DFT results

Formula & Case & Functional & Remark & a$_{iso}$(⁶⁷Zn) [MHz] & Smallest-magnitude principal value of the ⁶⁷Zn hyperfine tensor [MHz] & Principal ⁶⁷Zn HFCC (middle in magnitude) [MHz] & Principal ⁶⁷Zn hyperfine coupling constant of largest magnitude [MHz] \\
\hline
a-InGaZnO$_4$ obtained at a quenching rate of 3 K ps⁻¹ & Zn atom (neighbours O at 1.94, 1.98 and 2.02 Å; nearest metal Ga at 2.84 Å; 2.06 Å from the defect) at an O vacancy holding one H (charge 0; as H on metal; the missing O was bonded to 1 In, 1 Ga and 2 Zn; nearest metals Ga at 1.8 Å, Zn at 2.1 Å, In at 2.4 Å, Zn at 2.5 Å and Ga at 3.5 Å) & HSE06 on r2SCAN geometries & not checked against measurements; a learned potential made the glass; it may ionize in a larger cell; the isotropic part lacks core polarization; this form is never the stable one in HSE06 & 215 & 205 & 206 & 234 \\